Q: What does PBEsol give for the (001) face of aluminum tantalate (space group P2/c, #13) (9.8-Å-thick slab)?
A: The surface energy is 1.64 J/m².

Q: What does r2SCAN+SOC give for silicon-site aluminum (next to 2 Ge, 3 Si and 5 W) in W3Ge2Si4 (space group C2/m, #12) (1 out of 12)?
A: The density of states within about 0.4 eV of the Fermi level is 0.184 states/eV per atom.

Task: estimate the PBE result for the (110) face of B3 beryllium telluride (9.9-Å-thick slab) (remark: doubtful: it includes the strain energy of another functional's geometry).
Answer: surface energy 0.41 J/m²

Q: What does r2SCAN give for the (11-20) face of CoCuSi4 (space group R-3m, #166) (3.9-Å-thick slab)?
A: The density of states within about 0.2 eV of the Fermi level is 0.323 states/eV per atom.

Task: estimate the PBEsol result for the (110) face of Fe2CoNi (space group Pmmm, #47) (8.2-Å-thick slab).
Answer: density of states within about 0.2 eV of the Fermi level 1.141 states/eV per atom, spin polarisation near the Fermi level -70.85 % and largest spin moment on one atom 2.833 μB

Task: estimate the PBE result for a neutral Mo vacancy in 2H-MoS2 (space group P63/mmc) (24-atom cell).
Answer: net spin moment of the cell 0.000 μB and largest spin moment on one atom 0.000 μB

Task: estimate the PBEsol result for Zn substituting for Si (10-fold site) in Nb5Si3 (space group Fmmm) (1 in 12).
Answer: density of states within about 0.4 eV of the Fermi level 0.389 states/eV per atom

Task: estimate the r2SCAN result for selenium-site chlorine (next to 2 Hg and 2 Zn) in Cd2Hg3ZnSe6 (space group Cm, #8) (x_Cl = 16.7%).
Answer: calculated gap between filled and empty levels 0.000 eV